Simulation summary

formula & space group & system & theory & surface energy γ [J m-2] \\
\hline
triclinic K$_{2}$Cu$_{3}$(SeO$_{3}$)$_{4}$ (010) & P$\bar{1}$ & top layer K, then O & DFT (r2SCAN) & 0.20 \\
monoclinic BaF$_{4}$ (011) & P2$_{1}$/m & top layer a half layer of F, then a half layer of F and F & DFT (r2SCAN) & 0.36 \\
tetragonal KSn$_{2}$Br$_{5}$ (001) & I4/mcm & top layer a half layer of K, then 2 Br & r2SCAN+rVV10 & 0.23 \\
tetragonal In$_{4}$Se (100) & I4/m & top layer a half layer of Se, then In & r2SCAN+rVV10 & 0.44 \\
tetragonal ordered Hg$_{0.2}$Cd$_{0.8}$O (100) & I4/m & top layer a half layer of HgO, then CdO & DFT (r2SCAN) & 0.89 \\
Na3Mn2SbO6 & C2/m & (10-1) surface, ending in O over Na3Mn2SbO4 & r2SCAN+U & 0.81 \\
rhombohedral SrCa$_{2}$V$_{2}$O$_{8}$ (01$\bar{1}$2) & R$\bar{3}$ & top layer O, then Ca & DFT (r2SCAN) & 0.80 \\
chalcopyrite AgAlS2 & I-42d & (110) surface, ending in S over AgAl & DFT (r2SCAN) & 0.57 \\
tetragonal Mg$_{4}$Pt$_{3}$Au (001) & P4/mmm & top layer a half layer of Au, then Mg & DFT (r2SCAN) & 1.19 \\
B33 HfNi (001) & - & top layer HfNi, then HfNi & DFT (r2SCAN) & 2.23 \\
tetragonal La$_{2}$SbN (001) & P4/nmm & top layer La, then Sb & r2SCAN+rVV10 & 0.48 \\
monoclinic Na$_{2}$PdO$_{3}$ (10$\bar{1}$) & C2/m & top layer O, then Na$_{2}$PdO & DFT (r2SCAN) & 1.03 \\